Computed values

NO* on Ru(0001) by detailed balance with unit sticking on rev-vdW-DF2 (remark: this method missed its lab check on binding energies) => log10(k_des/s⁻¹) at 200 °C -13.3, log10(k_des/s⁻¹) at 300 °C -8.1, log10(k_des/s⁻¹) at 400 °C -4.5
AlH2Br adsorbed on Mo(110) by detailed balance with unit sticking on rev-vdW-DF2 (remark: this method missed its lab check on binding energies; some starts fell apart, so it may be short-lived) => log10(k_des/s⁻¹) at 200 °C -15.8, log10(k_des/s⁻¹) at 300 °C -10.1, log10(k_des/s⁻¹) at 400 °C -6.2